Relaxed structures from a DFT study of Si at the coherent interface of Ir(111) with Ru(0001)

They can include metastable forms and reference structures, such as a clean host or a free molecule. Learned potentials proposed many of the starting structures, and made any amorphous part.

A periodic cell (Ir71Ru48Si), relaxed in r2SCAN with the first 24 atoms held:
120
Lattice="8.1561 4.7089 0 -8.1561 4.7089 0 0 0 21.8295" pbc="T T T"
Ru -1.365 2.355 18.34
Ru 1.353 2.355 18.34
Ru 4.072 2.355 18.34
Ru -5.443 4.709 18.34
Ru -2.725 4.709 18.34
Ru -0.006 4.709 18.34
Ru 2.713 4.709 18.34
Ru 5.431 4.709 18.34
Ru 8.15 4.709 18.34
Ru -1.365 7.064 18.34
Ru 1.353 7.064 18.34
Ru 4.072 7.064 18.34
Ir -0.006 1.57 20.512
Ir 2.712 1.57 20.512
Ir -4.084 3.924 20.512
Ir -1.365 3.924 20.512
Ir 1.353 3.924 20.512
Ir 4.072 3.924 20.512
Ir 6.791 3.924 20.512
Ir -2.725 6.279 20.512
Ir -0.006 6.279 20.512
Ir 2.713 6.279 20.512
Ir 5.431 6.279 20.512
Ir 1.353 8.633 20.512
Ir 1.356 0.783 0.94
Ir -2.724 3.14 0.936
Ir -0.006 3.139 0.93
Ir 2.714 3.14 0.932
Ir 5.431 3.143 0.94
Ir -4.083 5.495 0.93
Ir -1.366 5.494 0.93
Ir 1.351 5.492 0.94
Ir 4.072 5.495 0.93
Ir 6.792 5.495 0.93
Ir -0.005 7.849 0.932
Ir 2.713 7.848 0.93
Ir -4.081 2.356 3.147
Ir -1.366 2.357 3.148
Ir -5.446 4.712 3.141
Ir -2.723 4.707 3.148
Ir -0.003 4.711 3.141
Ir 5.432 4.706 3.141
Ir 4.071 2.35 3.15
Ir 1.351 2.359 3.15
Ir 2.719 4.711 3.151
Ir 8.145 4.711 3.15
Ir -1.362 7.06 3.15
Ir 1.358 7.068 3.151
Ir -2.725 1.581 5.375
Ir -0.009 1.57 5.369
Ir 2.709 1.567 5.368
Ir -6.803 3.928 5.368
Ir -4.074 3.918 5.375
Ir -1.376 3.918 5.375
Ir 1.352 3.928 5.367
Ir 4.075 3.922 5.368
Ir 6.787 3.922 5.368
Ir -2.726 6.276 5.369
Ir -0.003 6.276 5.367
Ir 2.714 6.279 5.369
Ir -1.38 0.811 7.577
Ir 1.354 0.785 7.578
Ir -5.414 3.139 7.577
Si -2.724 3.14 7.565
Ir -0.035 3.137 7.577
Ir 2.712 3.139 7.58
Ir 5.432 3.139 7.578
Ir -4.069 5.468 7.577
Ir -1.382 5.47 7.577
Ir 1.353 5.494 7.578
Ir 4.086 5.519 7.577
Ir -0.006 7.848 7.58
Ir -0.001 0.001 9.824
Ir 1.355 2.35 9.823
Ir -4.079 2.357 9.818
Ir -1.37 2.357 9.818
Ir 4.076 2.358 9.824
Ir -5.441 4.709 9.823
Ir -2.724 4.704 9.818
Ir -0.007 4.709 9.823
Ir 2.709 4.711 9.823
Ir 5.432 4.711 9.823
Ir -1.368 7.068 9.823
Ir 1.353 7.059 9.823
Ru -0.017 1.572 11.995
Ru 2.712 1.567 11.995
Ru -4.088 3.923 12.003
Ru -1.367 3.923 12.004
Ru 1.348 3.92 11.995
Ru 4.069 3.925 11.996
Ru 6.788 3.925 11.995
Ru -2.728 6.268 11.995
Ru -0.012 6.276 11.995
Ru 2.718 6.282 11.995
Ru 5.428 6.276 12.003
Ru 1.353 8.63 11.996
Ru -1.368 2.354 14.111
Ru 1.351 2.352 14.103
Ru 4.072 2.354 14.104
Ru -5.444 4.708 14.108
Ru -2.727 4.707 14.111
Ru -0.007 4.708 14.106
Ru 2.709 4.709 14.103
Ru 5.43 4.709 14.108
Ru 8.15 4.709 14.104
Ru -1.369 7.063 14.103
Ru 1.351 7.06 14.103
Ru 4.071 7.063 14.111
Ru -0.007 1.569 16.229
Ru 2.71 1.57 16.227
Ru -4.086 3.923 16.229
Ru -1.366 3.924 16.229
Ru 1.353 3.923 16.227
Ru 4.069 3.923 16.226
Ru 6.79 3.922 16.227
Ru -2.726 6.278 16.229
Ru -0.008 6.279 16.227
Ru 2.711 6.278 16.229
Ru 5.43 6.278 16.229
Ru 1.351 8.632 16.226

A periodic cell (Ir71Ru48Si), relaxed in r2SCAN with the first 24 atoms held:
120
Lattice="8.1561 4.7089 0 -8.1561 4.7089 0 0 0 21.8295" pbc="T T T"
Ru -1.365 2.355 18.34
Ru 1.353 2.355 18.34
Ru 4.072 2.355 18.34
Ru -5.443 4.709 18.34
Ru -2.725 4.709 18.34
Ru -0.006 4.709 18.34
Ru 2.713 4.709 18.34
Ru 5.431 4.709 18.34
Ru 8.15 4.709 18.34
Ru -1.365 7.064 18.34
Ru 1.353 7.064 18.34
Ru 4.072 7.064 18.34
Ir -0.006 1.57 20.512
Ir 2.712 1.57 20.512
Ir -4.084 3.924 20.512
Ir -1.365 3.924 20.512
Ir 1.353 3.924 20.512
Ir 4.072 3.924 20.512
Ir 6.791 3.924 20.512
Ir -2.725 6.279 20.512
Ir -0.006 6.279 20.512
Ir 2.713 6.279 20.512
Ir 5.431 6.279 20.512
Ir 1.353 8.633 20.512
Ir 1.356 0.784 0.937
Ir -2.724 3.14 0.933
Ir -0.005 3.14 0.934
Ir 2.714 3.14 0.933
Ir 5.433 3.139 0.934
Ir -4.084 5.494 0.934
Ir -1.365 5.497 0.936
Ir 1.355 5.495 0.933
Ir 4.071 5.493 0.938
Ir 6.791 5.495 0.933
Ir -0.005 7.849 0.934
Ir 2.713 7.85 0.934
Ir -0.004 0.002 3.147
Ir 1.354 2.355 3.147
Ir 4.074 2.355 3.148
Ir -2.722 4.71 3.147
Ir -0.006 4.71 3.147
Ir 5.433 4.711 3.147
Ir 1.355 7.065 3.148
Ir 4.074 7.064 3.147
Ir -1.364 2.355 3.152
Ir -5.439 4.708 3.156
Ir 2.711 4.708 3.156
Ir -1.365 7.068 3.156
Ir -2.722 1.571 5.368
Ir -0.008 1.572 5.368
Ir 2.71 1.574 5.37
Ir -4.086 3.925 5.362
Ir -1.365 3.921 5.367
Ir 1.355 3.925 5.362
Ir 4.077 3.926 5.37
Ir 6.791 3.922 5.362
Ir -2.727 6.274 5.369
Ir -0.004 6.274 5.37
Ir 2.716 6.283 5.37
Ir 1.348 8.634 5.369
Ir -1.364 0.796 7.605
Ir 1.353 0.785 7.583
Ir -5.443 3.144 7.582
Ir -2.714 3.135 7.605
Ir -0.015 3.134 7.603
Ir 2.713 3.143 7.582
Ir 5.435 3.138 7.582
Ir -4.088 5.492 7.583
Ir -1.365 5.493 7.583
Ir 1.357 5.492 7.582
Ir 4.073 5.495 7.583
Ir -0.01 7.846 7.583
Ir -0.01 0.01 9.827
Ir -4.067 2.353 9.827
Si -1.365 2.356 9.778
Ir 1.337 2.353 9.828
Ir 4.072 2.354 9.83
Ir -5.443 4.71 9.835
Ir -2.718 4.7 9.827
Ir -0.015 4.696 9.828
Ir 2.712 4.709 9.834
Ir 5.438 4.724 9.827
Ir -1.365 7.064 9.835
Ir 1.353 7.064 9.83
Ru -2.71 1.578 11.992
Ru -0.027 1.578 11.989
Ru 2.709 1.569 12
Ru -4.08 3.919 11.995
Ru -1.369 3.902 11.99
Ru 1.344 3.919 11.994
Ru 4.069 3.923 11.999
Ru 6.788 3.931 11.995
Ru -2.727 6.277 12
Ru -0.009 6.277 12
Ru 2.71 6.277 11.999
Ru 1.35 8.632 12
Ru -1.367 2.353 14.094
Ru 1.35 2.355 14.107
Ru 4.071 2.353 14.11
Ru -5.443 4.707 14.108
Ru -2.727 4.707 14.108
Ru -0.007 4.707 14.107
Ru 2.708 4.707 14.105
Ru 5.431 4.709 14.107
Ru 8.147 4.708 14.108
Ru -1.367 7.065 14.108
Ru 1.351 7.063 14.11
Ru 4.072 7.063 14.107
Ru -0.01 1.571 16.229
Ru 2.712 1.568 16.23
Ru -4.084 3.922 16.223
Ru -1.367 3.921 16.228
Ru 1.351 3.923 16.223
Ru 4.068 3.923 16.231
Ru 6.789 3.925 16.223
Ru -2.726 6.279 16.23
Ru -0.008 6.279 16.23
Ru 2.71 6.276 16.231
Ru 5.432 6.279 16.23
Ru 1.353 8.632 16.23

A periodic cell (Ir72Ru48Si), relaxed in r2SCAN with the first 24 atoms held:
121
Lattice="8.1561 4.7089 0 -8.1561 4.7089 0 0 0 21.8295" pbc="T T T"
Ru -1.365 2.355 18.34
Ru 1.353 2.355 18.34
Ru 4.072 2.355 18.34
Ru -5.443 4.709 18.34
Ru -2.725 4.709 18.34
Ru -0.006 4.709 18.34
Ru 2.713 4.709 18.34
Ru 5.431 4.709 18.34
Ru 8.15 4.709 18.34
Ru -1.365 7.064 18.34
Ru 1.353 7.064 18.34
Ru 4.072 7.064 18.34
Ir -0.006 1.57 20.512
Ir 2.712 1.57 20.512
Ir -4.084 3.924 20.512
Ir -1.365 3.924 20.512
Ir 1.353 3.924 20.512
Ir 4.072 3.924 20.512
Ir 6.791 3.924 20.512
Ir -2.725 6.279 20.512
Ir -0.006 6.279 20.512
Ir 2.713 6.279 20.512
Ir 5.431 6.279 20.512
Ir 1.353 8.633 20.512
Ir 1.354 0.784 0.92
Ir -2.727 3.142 0.912
Ir -0.006 3.136 0.912
Ir 2.714 3.136 0.912
Ir 5.434 3.143 0.912
Ir -4.082 5.495 0.916
Ir -1.361 5.495 0.912
Ir 1.353 5.492 0.916
Ir 4.069 5.495 0.912
Ir 6.789 5.495 0.916
Ir -0.005 7.849 0.92
Ir 2.712 7.849 0.92
Ir -1.368 2.36 3.116
Ir 1.355 2.358 3.117
Ir 4.078 2.36 3.116
Ir -5.438 4.713 3.119
Ir -2.718 4.712 3.115
Ir -0.006 4.704 3.116
Ir 2.716 4.704 3.116
Ir 5.427 4.712 3.116
Ir 8.148 4.712 3.119
Ir -1.367 7.063 3.117
Ir 1.355 7.06 3.119
Ir 4.076 7.063 3.117
Ir -0.032 1.578 5.306
Ir -4.064 3.942 5.306
Ir -1.366 3.925 5.331
Ir 1.354 3.926 5.338
Ir 4.072 3.924 5.331
Ir 6.77 3.943 5.305
Ir -5.418 6.287 5.306
Ir -2.725 6.279 5.338
Ir 0 6.252 5.305
Ir 2.707 6.252 5.306
Ir 5.433 6.278 5.338
Ir 1.355 8.634 5.324
Ir 1.354 0.995 7.412
Ir -0.188 7.743 7.412
Ir 2.895 7.744 7.412
Ir -2.69 3.148 7.57
Ir 5.398 3.148 7.571
Ir -0.031 3.164 7.57
Ir 2.738 3.165 7.57
Ir -4.083 5.495 7.574
Ir -1.374 5.461 7.571
Ir 1.354 5.494 7.574
Ir 4.081 5.46 7.57
Ir 6.791 5.495 7.574
Si 1.352 8.633 8.745
Ir -1.376 2.396 9.833
Ir 1.352 2.355 9.835
Ir 4.081 2.396 9.834
Ir -2.685 4.696 9.834
Ir -0.038 4.679 9.834
Ir 2.743 4.68 9.833
Ir 5.389 4.697 9.834
Ir -1.366 7.063 9.835
Ir 4.072 7.063 9.835
Ir -5.229 4.833 10.006
Ir 7.934 4.832 10.008
Ir 1.352 6.815 10.008
Ru -1.368 3.922 12.025
Ru 1.351 3.912 12.029
Ru 4.069 3.923 12.025
Ru -2.717 6.283 12.029
Ru 5.419 6.283 12.029
Ru 1.351 8.632 12.024
Ru 0 1.615 12.054
Ru 2.7 1.613 12.054
Ru -4.053 3.892 12.054
Ru -0.055 6.263 12.054
Ru 2.755 6.262 12.054
Ru -1.404 8.6 12.054
Ru -1.37 2.357 14.135
Ru 4.073 2.357 14.134
Ru -5.445 4.708 14.131
Ru -2.722 4.709 14.134
Ru -0.009 4.704 14.135
Ru 2.712 4.704 14.135
Ru 5.425 4.709 14.135
Ru 8.147 4.708 14.129
Ru 1.351 7.062 14.129
Ru 1.352 2.36 14.157
Ru -1.373 7.059 14.157
Ru 4.076 7.059 14.157
Ru -0.011 1.567 16.245
Ru 2.714 1.568 16.245
Ru -4.085 3.927 16.245
Ru -1.367 3.924 16.245
Ru 1.352 3.925 16.248
Ru 4.071 3.923 16.245
Ru 6.789 3.927 16.246
Ru -2.73 6.276 16.248
Ru -0.005 6.276 16.246
Ru 2.708 6.276 16.245
Ru 5.431 6.277 16.248
Ru 1.351 8.632 16.246

A slab (Ir72Ru48Si), relaxed in r2SCAN with the first 24 atoms held:
121
Lattice="8.1561 4.7089 0 -8.1561 4.7089 0 0 0 32.53" pbc="T T F"
Ru -1.365 2.354 12.793
Ru 1.354 2.354 12.793
Ru 4.073 2.354 12.793
Ru -5.443 4.709 12.793
Ru -2.724 4.709 12.793
Ru -0.005 4.709 12.793
Ru 2.713 4.709 12.793
Ru 5.432 4.709 12.793
Ru 8.151 4.709 12.793
Ru -1.365 7.063 12.793
Ru 1.354 7.063 12.793
Ru 4.073 7.063 12.793
Ir -0.005 1.57 14.965
Ir 2.713 1.569 14.965
Ir -4.083 3.924 14.965
Ir -1.365 3.924 14.965
Ir 1.354 3.924 14.965
Ir 4.073 3.924 14.965
Ir 6.791 3.924 14.965
Ir -2.724 6.278 14.965
Ir -0.005 6.278 14.965
Ir 2.713 6.278 14.965
Ir 5.432 6.278 14.965
Ir 1.354 8.633 14.965
Ru -0.007 1.569 6.504
Ru 2.712 1.569 6.504
Ru -4.085 3.923 6.505
Ru -1.366 3.923 6.504
Ru 1.353 3.923 6.505
Ru 4.072 3.923 6.504
Ru 6.79 3.923 6.505
Ru -2.725 6.278 6.504
Ru -0.006 6.278 6.504
Ru 2.712 6.278 6.504
Ru 5.431 6.278 6.504
Ru 1.353 8.632 6.504
Ru -1.365 2.354 8.545
Ru 1.354 2.354 8.545
Ru 4.072 2.354 8.545
Ru -5.444 4.709 8.545
Ru -2.724 4.708 8.545
Ru -0.006 4.708 8.545
Ru 2.713 4.708 8.545
Ru 5.431 4.708 8.545
Ru 8.15 4.708 8.545
Ru -1.365 7.063 8.545
Ru 1.353 7.063 8.545
Ru 4.072 7.063 8.545
Ru -0.008 1.568 10.676
Ru 2.711 1.568 10.677
Ru -4.086 3.922 10.676
Ru -1.367 3.922 10.676
Ru 1.352 3.922 10.676
Ru 4.07 3.922 10.676
Ru 6.789 3.923 10.676
Ru -2.727 6.277 10.676
Ru -0.008 6.277 10.676
Ru 2.711 6.277 10.676
Ru 5.43 6.277 10.676
Ru 1.351 8.631 10.676
Ir 1.356 0.786 17.209
Ir -2.722 3.14 17.214
Ir -0.004 3.142 17.214
Ir 2.716 3.141 17.215
Ir 5.433 3.14 17.214
Ir -4.081 5.495 17.215
Ir -1.363 5.495 17.214
Ir 1.356 5.495 17.214
Ir 4.074 5.495 17.214
Ir 6.792 5.494 17.215
Ir -0.005 7.849 17.215
Ir 2.716 7.849 17.214
Ir -0.001 0.003 19.431
Ir -4.081 2.357 19.431
Ir -1.358 2.354 19.429
Ir 1.357 2.354 19.43
Ir 4.072 2.354 19.429
Ir -5.442 4.712 19.43
Ir -2.721 4.71 19.431
Ir -0.002 4.711 19.431
Ir 2.716 4.711 19.431
Ir 5.435 4.711 19.431
Ir -1.362 7.065 19.431
Ir 1.357 7.07 19.429
Ir -2.726 1.573 21.653
Ir -0.006 1.573 21.658
Ir 2.719 1.573 21.658
Ir -4.08 3.926 21.661
Ir -1.366 3.929 21.653
Ir 1.357 3.927 21.661
Ir 4.08 3.929 21.653
Ir 6.794 3.926 21.661
Ir -2.717 6.283 21.653
Ir -0.004 6.276 21.653
Ir 2.717 6.276 21.653
Ir 1.356 8.632 21.658
Ir -1.349 0.795 23.865
Ir 1.357 0.787 23.867
Ir -5.451 3.149 23.865
Ir -2.722 3.143 23.86
Ir -0.002 3.129 23.865
Ir 2.718 3.127 23.864
Ir 5.437 3.143 23.858
Ir -4.092 5.505 23.864
Ir -1.361 5.496 23.864
Ir 1.357 5.494 23.86
Ir 4.076 5.497 23.864
Ir 0.011 7.858 23.865
Ir -1.382 2.37 26.03
Ir 4.096 2.368 26.029
Ir -2.707 4.717 26.035
Ir -0.014 4.72 26.035
Ir 2.728 4.721 26.035
Ir 5.422 4.716 26.034
Ir 1.358 7.042 26.03
Ir -1.364 7.053 26.034
Ir 4.077 7.051 26.035
Ir 1.358 2.45 26.101
Ir -5.359 4.666 26.101
Ir 8.073 4.665 26.101
Si 1.358 0.788 27.752

A slab (Ir72Ru48Si), relaxed in r2SCAN with the first 24 atoms held:
121
Lattice="8.1561 4.7089 0 -8.1561 4.7089 0 0 0 32.53" pbc="T T F"
Ru -1.365 2.354 12.793
Ru 1.354 2.354 12.793
Ru 4.073 2.354 12.793
Ru -5.443 4.709 12.793
Ru -2.724 4.709 12.793
Ru -0.005 4.709 12.793
Ru 2.713 4.709 12.793
Ru 5.432 4.709 12.793
Ru 8.151 4.709 12.793
Ru -1.365 7.063 12.793
Ru 1.354 7.063 12.793
Ru 4.073 7.063 12.793
Ir -0.005 1.57 14.965
Ir 2.713 1.569 14.965
Ir -4.083 3.924 14.965
Ir -1.365 3.924 14.965
Ir 1.354 3.924 14.965
Ir 4.073 3.924 14.965
Ir 6.791 3.924 14.965
Ir -2.724 6.278 14.965
Ir -0.005 6.278 14.965
Ir 2.713 6.278 14.965
Ir 5.432 6.278 14.965
Ir 1.354 8.633 14.965
Ru -0.007 1.569 6.503
Ru 2.712 1.569 6.504
Ru -4.085 3.923 6.504
Ru -1.366 3.923 6.504
Ru 1.353 3.923 6.504
Ru 4.072 3.923 6.504
Ru 6.79 3.923 6.504
Ru -2.725 6.277 6.504
Ru -0.006 6.277 6.504
Ru 2.712 6.278 6.504
Ru 5.431 6.277 6.504
Ru 1.353 8.632 6.504
Ru -1.365 2.354 8.545
Ru 1.353 2.354 8.545
Ru 4.072 2.354 8.545
Ru -5.443 4.708 8.545
Ru -2.725 4.708 8.545
Ru -0.006 4.708 8.545
Ru 2.713 4.708 8.545
Ru 5.431 4.708 8.545
Ru 8.15 4.708 8.545
Ru -1.365 7.063 8.545
Ru 1.353 7.063 8.545
Ru 4.072 7.063 8.545
Ru -0.008 1.568 10.676
Ru 2.711 1.568 10.676
Ru -4.086 3.922 10.675
Ru -1.367 3.922 10.676
Ru 1.352 3.922 10.676
Ru 4.07 3.923 10.676
Ru 6.789 3.923 10.676
Ru -2.727 6.277 10.676
Ru -0.008 6.277 10.675
Ru 2.711 6.277 10.676
Ru 5.43 6.277 10.676
Ru 1.351 8.632 10.676
Ir 1.355 0.785 17.214
Ir -5.44 3.14 17.213
Ir -2.722 3.139 17.212
Ir -0.004 3.14 17.214
Ir 2.715 3.14 17.213
Ir 5.433 3.14 17.214
Ir -4.081 5.494 17.214
Ir -1.362 5.495 17.213
Ir 1.356 5.495 17.214
Ir 4.074 5.494 17.214
Ir 6.794 5.495 17.214
Ir -0.004 7.849 17.212
Ir -0.002 0.004 19.432
Ir -4.079 2.355 19.429
Ir -1.359 2.355 19.432
Ir 1.355 2.354 19.432
Ir 4.074 2.355 19.428
Ir -5.438 4.709 19.432
Ir -2.719 4.709 19.428
Ir -0.002 4.713 19.432
Ir 2.715 4.709 19.428
Ir 5.433 4.709 19.433
Ir -1.361 7.067 19.429
Ir 1.357 7.067 19.428
Ir -4.088 3.93 21.647
Ir 4.084 3.93 21.647
Ir -0.002 6.271 21.647
Ir -2.722 1.572 21.658
Ir -0.003 1.571 21.671
Ir 2.716 1.571 21.659
Ir -1.363 3.925 21.659
Ir 1.357 3.925 21.659
Ir 6.795 3.924 21.658
Ir -2.722 6.279 21.658
Ir 2.716 6.28 21.658
Ir 1.356 8.634 21.659
Ir -2.729 3.146 23.835
Ir 2.725 3.146 23.833
Ir -0.002 7.84 23.835
Ir -1.352 0.791 23.883
Ir 1.349 0.792 23.883
Ir -5.443 3.146 23.866
Ir -0.001 3.131 23.883
Ir 5.44 3.146 23.866
Ir -4.087 5.497 23.866
Ir -1.359 5.489 23.866
Ir 1.356 5.489 23.866
Ir 4.083 5.497 23.866
Ir -4.077 2.357 26.027
Ir 4.074 2.357 26.028
Ir -5.407 4.692 26.038
Ir -2.72 4.708 26.026
Ir -0.002 4.748 26.038
Ir 2.717 4.708 26.028
Ir 5.402 4.691 26.038
Ir -1.359 7.066 26.027
Ir 1.356 7.066 26.026
Ir -1.389 2.371 26.12
Ir 1.384 2.371 26.12
Ir -0.002 9.388 26.12
Si -0.002 1.571 27.852

A slab (Ir71Ru48Si), relaxed in r2SCAN with the first 24 atoms held:
120
Lattice="8.1561 4.7089 0 -8.1561 4.7089 0 0 0 32.53" pbc="T T F"
Ru -1.365 2.354 12.793
Ru 1.354 2.354 12.793
Ru 4.073 2.354 12.793
Ru -5.443 4.709 12.793
Ru -2.724 4.709 12.793
Ru -0.005 4.709 12.793
Ru 2.713 4.709 12.793
Ru 5.432 4.709 12.793
Ru 8.151 4.709 12.793
Ru -1.365 7.063 12.793
Ru 1.354 7.063 12.793
Ru 4.073 7.063 12.793
Ir -0.005 1.57 14.965
Ir 2.713 1.569 14.965
Ir -4.083 3.924 14.965
Ir -1.365 3.924 14.965
Ir 1.354 3.924 14.965
Ir 4.073 3.924 14.965
Ir 6.791 3.924 14.965
Ir -2.724 6.278 14.965
Ir -0.005 6.278 14.965
Ir 2.713 6.278 14.965
Ir 5.432 6.278 14.965
Ir 1.354 8.633 14.965
Ru -0.006 1.569 6.504
Ru 2.712 1.569 6.504
Ru -4.084 3.924 6.504
Ru -1.366 3.924 6.504
Ru 1.353 3.923 6.504
Ru 4.072 3.923 6.504
Ru 6.791 3.923 6.504
Ru -2.725 6.278 6.504
Ru -0.006 6.278 6.504
Ru 2.712 6.278 6.504
Ru 5.431 6.278 6.504
Ru 1.353 8.633 6.504
Ru -1.365 2.354 8.545
Ru 1.354 2.354 8.545
Ru 4.072 2.354 8.545
Ru -5.443 4.708 8.545
Ru -2.724 4.708 8.545
Ru -0.006 4.708 8.545
Ru 2.713 4.708 8.545
Ru 5.432 4.709 8.545
Ru 8.15 4.709 8.545
Ru -1.365 7.063 8.545
Ru 1.353 7.063 8.545
Ru 4.073 7.063 8.545
Ru -0.007 1.568 10.676
Ru 2.711 1.568 10.676
Ru -4.086 3.922 10.676
Ru -1.367 3.923 10.676
Ru 1.352 3.922 10.676
Ru 4.071 3.923 10.676
Ru 6.789 3.923 10.676
Ru -2.726 6.277 10.676
Ru -0.008 6.277 10.676
Ru 2.711 6.277 10.675
Ru 5.429 6.277 10.676
Ru 1.352 8.632 10.676
Ir -1.363 0.787 17.213
Ir 1.357 0.785 17.217
Ir -5.441 3.141 17.212
Ir -2.721 3.139 17.213
Ir -0.005 3.14 17.213
Ir 2.715 3.141 17.212
Ir 5.434 3.14 17.212
Ir -4.082 5.494 17.212
Ir -1.363 5.497 17.217
Ir 1.357 5.495 17.212
Ir 4.072 5.494 17.217
Ir -0.005 7.849 17.212
Ir -0.002 0.003 19.429
Ir -1.362 2.356 19.436
Ir 1.356 2.355 19.429
Ir 4.075 2.356 19.426
Ir -5.438 4.709 19.436
Ir -2.72 4.711 19.429
Ir -0.005 4.711 19.429
Ir 2.714 4.71 19.436
Ir 5.433 4.712 19.43
Ir -1.362 7.068 19.436
Ir 1.356 7.065 19.426
Ir 4.076 7.064 19.43
Ir -4.091 3.932 21.638
Ir 1.365 3.931 21.638
Ir -1.362 8.624 21.638
Ir -0.001 1.571 21.66
Ir 2.714 1.578 21.66
Ir -1.362 3.928 21.66
Ir 4.082 3.925 21.661
Ir -2.726 6.276 21.66
Ir 0.002 6.276 21.66
Ir 2.718 6.287 21.661
Ir 5.433 6.28 21.66
Ir 1.35 8.633 21.66
Ir -1.363 0.801 23.869
Ir 1.358 0.786 23.871
Ir -5.438 3.148 23.863
Ir -2.71 3.134 23.869
Ir -0.013 3.136 23.868
Ir 2.713 3.148 23.862
Ir -4.085 5.49 23.863
Ir -1.362 5.497 23.871
Ir 1.361 5.49 23.862
Ir 4.074 5.495 23.872
Ir -2.714 7.85 23.863
Ir -0.01 7.85 23.863
Ir 0.001 0.015 26.038
Ir 1.346 2.348 26.037
Si -1.358 2.359 25.963
Ir 4.077 2.358 26.041
Ir -5.432 4.707 26.039
Ir -2.709 4.708 26.038
Ir -0.015 4.707 26.037
Ir 2.708 4.707 26.039
Ir 5.433 4.725 26.037
Ir -1.362 7.074 26.039
Ir 1.358 7.067 26.041
Ir 4.086 7.057 26.037

A slab (Ir72Ru48Si), relaxed in r2SCAN with the first 24 atoms held:
121
Lattice="8.1561 4.7089 0 -8.1561 4.7089 0 0 0 32.53" pbc="T T F"
Ru -1.365 2.354 12.793
Ru 1.354 2.354 12.793
Ru 4.073 2.354 12.793
Ru -5.443 4.709 12.793
Ru -2.724 4.709 12.793
Ru -0.005 4.709 12.793
Ru 2.713 4.709 12.793
Ru 5.432 4.709 12.793
Ru 8.151 4.709 12.793
Ru -1.365 7.063 12.793
Ru 1.354 7.063 12.793
Ru 4.073 7.063 12.793
Ir -0.005 1.57 14.965
Ir 2.713 1.569 14.965
Ir -4.083 3.924 14.965
Ir -1.365 3.924 14.965
Ir 1.354 3.924 14.965
Ir 4.073 3.924 14.965
Ir 6.791 3.924 14.965
Ir -2.724 6.278 14.965
Ir -0.005 6.278 14.965
Ir 2.713 6.278 14.965
Ir 5.432 6.278 14.965
Ir 1.354 8.633 14.965
Si 8.15 4.707 4.836
Ru 2.737 1.582 6.51
Ru -0.007 1.69 6.455
Ru -4.093 3.911 6.501
Ru -1.353 3.921 6.5
Ru 1.338 3.921 6.501
Ru 4.079 3.909 6.501
Ru 6.684 3.861 6.456
Ru -0.007 6.248 6.509
Ru -2.733 6.29 6.501
Ru 2.718 6.289 6.5
Ru 5.405 6.291 6.509
Ru 1.458 8.57 6.455
Ru -1.369 2.355 8.546
Ru 1.356 2.354 8.547
Ru 4.076 2.356 8.543
Ru -5.441 4.71 8.547
Ru -2.725 4.708 8.547
Ru -0.007 4.704 8.543
Ru 2.713 4.707 8.547
Ru 5.427 4.71 8.546
Ru 8.15 4.708 8.543
Ru -1.365 7.058 8.546
Ru 1.353 7.058 8.546
Ru 4.068 7.064 8.543
Ru -0.009 1.562 10.671
Ru 2.709 1.567 10.684
Ru -4.087 3.923 10.677
Ru -1.368 3.921 10.678
Ru 1.352 3.921 10.677
Ru 4.071 3.923 10.678
Ru 6.793 3.924 10.671
Ru -2.726 6.277 10.678
Ru -0.008 6.279 10.684
Ru 2.71 6.277 10.678
Ru 5.431 6.276 10.684
Ru 1.346 8.633 10.671
Ir 1.356 0.785 17.215
Ir -2.722 3.14 17.215
Ir -0.003 3.141 17.215
Ir 2.715 3.14 17.215
Ir 5.433 3.139 17.215
Ir -4.082 5.494 17.215
Ir -1.363 5.495 17.215
Ir 1.356 5.495 17.215
Ir 4.075 5.494 17.215
Ir 6.793 5.495 17.215
Ir -0.004 7.848 17.215
Ir 2.717 7.848 17.215
Ir -0.002 0.001 19.431
Ir -4.08 2.355 19.432
Ir -1.362 2.356 19.431
Ir 1.357 2.356 19.431
Ir 4.076 2.355 19.432
Ir -5.439 4.71 19.431
Ir -2.721 4.71 19.43
Ir -0.002 4.71 19.432
Ir 2.717 4.71 19.43
Ir 5.435 4.71 19.431
Ir -1.361 7.064 19.431
Ir 1.357 7.064 19.431
Ir -0.002 1.57 21.658
Ir 2.716 1.57 21.658
Ir -4.08 3.924 21.658
Ir -1.362 3.925 21.658
Ir 1.357 3.925 21.658
Ir 4.076 3.925 21.658
Ir 6.794 3.924 21.658
Ir -2.721 6.279 21.658
Ir -0.002 6.279 21.658
Ir 2.716 6.279 21.658
Ir 5.435 6.279 21.658
Ir 1.357 8.633 21.658
Ir -1.361 0.785 23.866
Ir 1.357 0.785 23.865
Ir -5.439 3.14 23.866
Ir -2.721 3.14 23.865
Ir -0.002 3.14 23.866
Ir 2.717 3.14 23.865
Ir 5.436 3.14 23.866
Ir -4.08 5.494 23.865
Ir -1.361 5.494 23.865
Ir 1.357 5.494 23.865
Ir 4.076 5.494 23.865
Ir -0.002 7.849 23.866
Ir -0.002 0.001 26.036
Ir -4.08 2.355 26.036
Ir -1.361 2.355 26.036
Ir 1.358 2.355 26.036
Ir 4.076 2.355 26.036
Ir -5.439 4.71 26.036
Ir -2.72 4.71 26.036
Ir -0.002 4.71 26.036
Ir 2.717 4.71 26.036
Ir 5.436 4.71 26.036
Ir -1.361 7.064 26.036
Ir 1.358 7.064 26.036
